Calculated properties

Within r2SCAN + defect scattering theory, a substitutional zinc impurity at the aluminum site (Zn_Al) in cubic RuAl (Pm-3m) (remark: not checked against measurements) is found to have a residual resistivity per atomic percent in the dilute limit of 1.83 μΩ cm per at.%.

The reaction Si (adatom) + Al (top layer) → Si (top layer) + Al (adatom) (an adatom's exchange into the top layer) on bare AlN(11-20) surface (surface cell area 1.07 nm²) was studied in r2SCAN+rVV10, where its ΔZPE of reaction equals 0.01 eV.